DFT results

Calculations on Ge2S3Te [P3m1] with r2SCAN+rVV10 (remark: without LO-TO splitting) yield a top zone-centre optical mode of 394 cm-1.
Calculations on KInS2 [R3m] (on the lattice of TlInS2) with TPSSh yield a calculated band gap of 2.83 eV.